crystal; symmetry; system; experiment; theory; result
ZnScGaO4; P2/m; -; -; HSE06 hybrid DFT; "theoretical least direct gap 4.34 eV; theoretical band gap with spin-orbit coupling 4.26 eV"
Ta; P4132, #213; -; "Ta (Im-3m): density 16600 kg/m³ (at STP); Ta (bcc (A2), Im-3m): cohesive energy 781.6 kJ/mol (enthalpy of atomisation)"; r2SCAN meta-GGA; "density 16.16 g/cm³; energy above competing phases 154 meV/atom; cohesive energy 7.81 eV/atom; states at Fermi level 0.75 per eV per atom"
Hf8Gd8O27; P-4m2, #115; -; -; r2SCAN meta-GGA; formation energy -3.72 eV per atom
GeB4O7; P-1, #2; -; -; r2SCAN meta-GGA; bulk modulus 18 GPa
Co11Ga; P-3m1; compare: mixture; -; RPBE; "volume in RPBE 11.41 Å³ per atom; formation energy in RPBE -0.014 eV per atom; largest moment on an atom in RPBE 1.73 μB"
AlCuTe2; P-4m2, #115; -; -; r2SCAN+rVV10; formation energy -0.39 eV per atom
Ge2MoO6 (11-1); C2/c, #15; -; -; r2SCAN+U; surface energy 0.57 J/m²
W2Ta3Sb2; I4/mmm, #139; -; -; r2SCAN meta-GGA; net magnetic moment 0.00 μB per atom